HSE06 predicts that Ge on N's site in wurtzite GaN (P63mc) (charge +1, spin 1, about C3v symmetry, nucleus: Ga with 3 N at 1.94 Å and 1 Ge at 2.26 Å, 2.26 Å from the atom with the most spin) has a quadrupole coupling eQVzz/h of ⁶⁹Ga of -1.31 MHz, a field-gradient asymmetry η of 0.00, a net spin on the atom (in its Voronoi cell) of -0.001 electrons, a net s spin on the atom (in its PAW sphere) of -0.006 electrons, a net p spin on the atom (in its PAW sphere) of -0.013 electrons and a net d spin on the atom (in its PAW sphere) of 0.007 electrons.
PBEsol on HSE06 geometries gives Al on Ga's site next to a vacancy of Ga in beta-Ga2O3 (C2/m) (charge -1, spin 1, on the Ga site with 4 O at a mean 1.84 Å and the Ga site with 4 O at a mean 1.84 Å, about C2h symmetry, nucleus: Ga with 6 O at 1.92 to 2.09 Å, 1.97 Å from the atom with the most spin, mean of 4 alike) a quadrupole coupling eQVzz/h of ⁶⁹Ga of 10.9 MHz and a net spin on the atom (in its Voronoi cell) of -0.005 electrons.